optB88-vdW//r²SCAN+rVV10 run on a-Si3N4 with 4.3 NH2/nm² and 4.3 NH/nm², reaction N-H* + TaCl5 → N-TaCl4* + HCl, lateral cell area: 1.16 nm² (remark: not checked against measurements; its edge-sharing tetrahedra may be unusually reactive; one patch of a glass that a learned potential made; the slab has a lower form) finished: reaction energy to the fully separated products, referenced to the separated reactants = -0.73 eV
HSE06 on r²SCAN geometries run on amorphous InGaZnO4 of low density (5.53 g/cm³), Ga atom (bonded to 5 O; 3.67 Å from the defect) at interstitial H (charge -1; as H on metal; nearest metals In at 1.9 Å, In at 2.0 Å, Zn at 2.2 Å, Ga at 3.2 Å and Zn at 3.3 Å) (remark: such values missed their lab check; a learned potential made the glass; usually not the lowest form at this charge) finished: NQCC C_Q for Ga-71 = -23.9 MHz
rev-vdW-DF2 run on Pd_Se in free-standing monolayer penta-PdSe2 (remark: such values missed their lab check) finished: E(0/−) - E_VBM = 1.47 eV, E_CBM - E(0/−) = -0.07 eV, ε(0/-1) − E_vac = -4.13 eV
r²SCAN run on one N atom replacing one O atom in amorphous Ga-Zn oxide (Ga:Zn atomic ratio 1:5), in place of an O atom that had two Ga neighbors at 1.82 and 1.84 Å and one Zn neighbor at 1.98 Å (remark: a learned potential made the glass; not checked against measurements, and a related check on crystals missed; one site in one model) finished: energy of the oxygen vacancy filling reaction with half a molecule of N2 (defect charge 0 unfilled and -1 filled, Fermi level at the conduction band minimum, negative if favoured) = -0.28 eV, energy of the oxygen vacancy filling reaction with half a molecule of N2 (defect charge +2 unfilled and -1 filled, Fermi level at the conduction band minimum, negative if favoured) = -0.05 eV
HSE06-D3(BJ)//r²SCAN+rVV10 run on dimer-reconstructed Si(100)-(2×1) surface with each dimer atom capped by one H, etch step (*Si)2(*SiH)Si(OH) + HF(g) → (*Si)2SiF(OH) + *SiH2 (HF breaking the Si-Si dimer bond), lateral cell area of 1.18 nm² (remark: r2SCAN+rVV10 missed its lab check on barriers) finished: barrier height measured from the adsorbed state = 1.71 eV, relative energy of the transition state, with the separated reactants as zero = 1.22 eV, reverse barrier = 2.61 eV
optB88-vdW//rev-vdW-DF2 run on decomposition of surface-bound SiI3 to surface-bound SiI2 and iodine adatom on Mo(321) (remark: the same calculation in rev-vdW-DF2 missed its lab check; a reactant or product has no intact minimum; further bonds break past the saddle) finished: barrier height from the adsorbed reactant to the transition state = 0.03 eV
r²SCAN ΔSCF run on α-quartz SiO2 in P3221, Hf on Si's site next to P on Si's site, charge +1, atom: P with 4 O at 1.51 to 1.54 Å, part of the defect (remark: such values missed their lab check, which had only other elements) finished: P 2p core-level binding energy shift relative to substitutional P on the Si site in charge state +1 = -0.39 eV, initial-state contribution to the P 2p core-level shift relative to substitutional P on the Si site in charge state +1 = -0.35 eV, final-state relaxation contribution to the P 2p BE shift (reference: P on the Si sublattice at charge +1) = -0.04 eV
r²SCAN run on C_Si at the coherent C54-TiSi2(001)/O-terminated SiO2(0001) (α-quartz) interface, substituting for Si 1.3 Å from the interface plane, one solute atom per 0.59 nm², matched at 1:1 surface cells, rotated by 0.1°, SiO2 strained by -2.9% and -3.4%, with a the shortest axis and c the longest (remark: not checked against measurements; an idealized interface, with no sites tried inside the SiO2; the solute relaxes over 1 Å off that site) finished: E_seg vs. substitutional solute in bulk TiSi2 (E_seg < 0: segregation favored) = -2.70 eV
r²SCAN run on Nb2N in P-31m, Al migration by the interstitial mechanism finished: Bader charge on Al at the saddle point = 0.55 e, μ(Al) at the transition state = 0.0 Bohr magnetons, V_rel (saddle point) = 15.5 Å^3, shortest Al–Nb separation in the transition-state geometry = 2.24 Å, shortest Al–N separation in the transition-state geometry = 2.72 Å
ωB97X-D3(BJ) run on gaseous W(NH2)3⁻, triplet, anion of: triamidotungsten finished: zero-point vibrational energy (ZPVE) = 1.988 eV
RPBE//rev-vdW-DF2 run on CO adsorbate on Ir(111) (remark: the same calculation in rev-vdW-DF2 missed its lab check) finished: adsorption energy (negative values indicate binding) = -1.80 eV, formation energy taking CH4(g), H2O(g) and H2(g) as reference states = 0.92 eV
optB88-vdW//rev-vdW-DF2 run on the reaction SiH* → H* + Si* on Si-terminated tetragonal WSi2(112) (remark: the same calculation in rev-vdW-DF2 missed its lab check) finished: barrier height from the adsorbed reactant to the transition state = 0.35 eV